formula; symmetry; case; method; remark; result
Sb₂Te₃; -; PKA on the Te sublattice, Bi2Te3-type, 3 Sb nearest neighbours, 140 atoms, 0 K, lattice fixed at r2SCAN+rVV10, PKA launched about 3° off [112̄0], 42° away from a bonded neighbour, passing 0.2 Å from the Te atom lying 4.3 Å ahead, one run with an 8.29 eV PKA; DFT (r2SCAN); not checked against measurements; stored defect energy after relaxation 2.28 eV
cubic Ni₃Si; Pm3̄m; vanadium-on-Si substitution; RPBE on r²SCAN geometries; not checked against measurements; dissolution energy of V with elemental bulk V and Si as reference states 0.89 eV
molybdenite (MoS₂); P6₃/mmc; Se_S-F_S pair, 2H polytype, at the measured lattice, charge +1, atom: Mo with 1 F at 2.21 Å, 4 S at 2.38 to 2.39 Å and 1 Se at 2.51 Å, 2.2 Å from the defect; PBEsol ΔSCF on r²SCAN geometries; such values missed their lab check, which had only other elements; Mo 3d core-level shift relative to the perfect crystal 0.58 eV
SiCH₃ adsorbed on the Si-terminated (011) surface of MnP-type RhSi (axes b < a < c) with 13.9 F per nm² adsorbed beforehand; -; lateral cell area: 1.58 nm²; r²SCAN+rVV10//rev-vdW-DF2; "the same calculation in rev-vdW-DF2 missed its lab check on clean surfaces; the surface itself rearranges; the layer rearranges into a lower form than its reference; an adsorbed state may be short-lived; the search may have missed a lower arrangement of the layer; may include a further rebuilding of the surface; the layer is metastable"; "formation energy relative to CH₄(g), SiH₄(g) and H₂(g) -0.51 eV; E_ads − E_ads(clean surface), positive if weaker 0.00 eV"
step HfBr* + H* → Hf* + HBr* on Si-terminated HfSi(210) with axes ordered b < c < a; -; -; optB88-vdW//rev-vdW-DF2; this method puts whole depositions too far uphill; reaction energy at infinite separation of the adsorbed species 2.45 eV
hydroxyl-terminated α-Al₂O₃(0001) (15.3 μ-OH/nm²); -; band of the Al-O stretch of OH bonded to two Al and Hf (one mode per cell) at the reacting site after the step O-H* + HfI4 → O-HfI3* + HI, A_cell = 1.4 nm²; DFT (PBEsol); "not checked against measurements; the product may have lower forms; less sure, as it couples to atoms that were held; rough, from few k-points"; IR intensity per cell summed over both in-plane directions 220 km/mol
HfZrO₄; Pc; Ta_Hf-La_Hf pair, polar orthorhombic phase, Hf and Zr in alternate (001) planes, charge 0, atom: O with 1 Zr at 2.02 Å, 1 Hf at 2.05 Å and 1 La at 2.22 Å, 2.2 Å from the defect; PBEsol ΔSCF on r²SCAN geometries; such values missed their lab check; "O 1s XPS chemical shift vs. the equivalent site in the defect-free crystal -0.24 eV; O 1s core-level shift with respect to the site-averaged pristine bulk value -0.47 eV"
amorphous In-Ga oxide (In:Ga = 3:1); -; O atom (bonded to 2 In and 1 Ga at 1.85 to 2.33 Å), defect-free, quenched sample 7; HSE06 on r²SCAN geometries; "such values missed their lab check; a learned potential made the glass"; ¹⁷O C_Q 5.61 MHz